Computed values

CH₂C* + O* → CHC* + OH* step on the (101̄5) surface of Ru by r²SCAN+rVV10//rev-vdW-DF2 (remark: not checked against measurements) -> reaction energy relative to isolated adsorbed species, without coadsorbate interactions -0.12 eV
dissociation step *CH₃C(C)CH → *CH₃CC + *CH on the (110) facet of Mo by RPBE//rev-vdW-DF2 (remark: not checked against measurements) -> reaction energy relative to isolated adsorbed species, without coadsorbate interactions -0.83 eV